{"formula": "Hf2NbN3", "sg": "I4/mmm", "case": "-2.4% uniaxial strain along [001]", "xc": "DFT-r2SCAN", "calculated band gap [eV]": 0.00}